Th3B2C3 in P2/m was studied in DFT (r2SCAN), where its intraband plasma frequency equals 3.45 eV, its root-mean-square Fermi velocity equals 5.01 ×10⁵ m/s, its ρ0λ product equals 21.9 ×10⁻¹⁶ Ω m², its min. plasma freq. equals 2.16 eV, its max. plasma freq. equals 4.20 eV and its best-axis ρλ equals 15.9 ×10⁻¹⁶ Ω m².